Computed values

r2SCAN gives CsAg2CeF8 (space group I422) a bare plasma frequency ωpl of 0.44 eV, an RMS Fermi velocity of 0.37 ×10⁵ m/s, a product of resistivity and mean free path of 104 ×10⁻¹⁶ Ω m², a minimum plasma frequency of 0.40 eV, a max. plasma freq. of 0.45 eV and a resistivity × MFP along the best axis of 97.5 ×10⁻¹⁶ Ω m².

r2SCAN gives Ta10Ba10O21N9 (space group Pmmm) a bare plasma frequency ωpl of 1.50 eV, an RMS Fermi velocity of 4.07 ×10⁵ m/s, a product of resistivity and mean free path of 95.1 ×10⁻¹⁶ Ω m², a minimum plasma frequency of 0.03 eV, a max. plasma freq. of 1.84 eV and a resistivity × MFP along the best axis of 63.3 ×10⁻¹⁶ Ω m².

r2SCAN predicts that Au2PdBa6 (space group Pnnm) has a bare plasma frequency ωpl of 1.69 eV, an RMS Fermi velocity of 2.81 ×10⁵ m/s, a product of resistivity and mean free path of 51.9 ×10⁻¹⁶ Ω m², a minimum plasma frequency of 1.48 eV, a max. plasma freq. of 1.84 eV and a resistivity × MFP along the best axis of 45.1 ×10⁻¹⁶ Ω m².

r2SCAN predicts that TiRh6Zn5 (space group Cmmm) has a bare plasma frequency ωpl of 4.72 eV, an RMS Fermi velocity of 5.67 ×10⁵ m/s, a product of resistivity and mean free path of 13.0 ×10⁻¹⁶ Ω m², a minimum plasma frequency of 4.22 eV, a max. plasma freq. of 5.47 eV and a resistivity × MFP along the best axis of 10.1 ×10⁻¹⁶ Ω m².